Computed values

Q: What does DFT (r2SCAN) give for the ZrGeSb (101) surface (space group P4/nmm) (outermost layer Sb, subsurface Ge)?
A: The E_vac − E_F is 4.62 eV.